Calculated properties

formula; space group; case; functional; result
NpSi₂; C2/c, #15; Nb at the Np position, 1 in 8; PBEsol; "unit-cell edge length a 5.423 Å; b lattice parameter 5.418 Å; unit-cell parameter c 7.524 Å; mean distance between the dopant and its 12 nearest neighbours 2.933 Å; change in average atomic volume -2.172 %"
Ag2ZnI4; Pmn21; -; r2SCAN; "unit-cell edge length a 9.095 Å; b lattice parameter 7.689 Å; unit-cell parameter c 7.330 Å"
WRh₂O₆; P4₂/mnm, #136; vanadium at the W position, 1 in 4; r2SCAN; "unit-cell edge length a 4.593 Å; unit-cell parameter c 9.070 Å; mean distance between the dopant and its 6 nearest neighbours 1.904 Å; change in average atomic volume -1.382 %"
ZnPd₄Sr₂P₃; C222, #21; Au at the Pd position (site 1 of 3), 1 in 12; r2SCAN; "unit-cell edge length a 6.077 Å; b lattice parameter 6.083 Å; unit-cell parameter c 9.945 Å; mean distance between the dopant and its 4 nearest neighbours 2.583 Å; change in average atomic volume 0.853 %"
Sn2SSe3; P1; Te substituting for Se (site 5 of 6), 1 in 12; r2SCAN+D3(BJ); "unit-cell edge length a 3.807 Å; b lattice parameter 6.581 Å; unit-cell parameter c 13.03 Å; mean distance between the dopant and its 3 nearest neighbours 2.875 Å; change in average atomic volume 1.958 %"
Zn₄HgCdS₆; P3m1, #156; -; r2SCAN; "unit-cell edge length a 3.908 Å; unit-cell parameter c 19.52 Å"
Ga₂Fe₂YC; P4/mmm, #123; -; r2SCAN; "unit-cell edge length a 3.833 Å; unit-cell parameter c 5.499 Å"
AlMg₂NaS₄; I4̄2m, #121; In at the Al position, 1 in 8; HSE06; "unit-cell edge length a 5.963 Å; unit-cell parameter c 10.34 Å; mean distance between the dopant and its 4 nearest neighbours 2.448 Å; change in average atomic volume 0.990 %"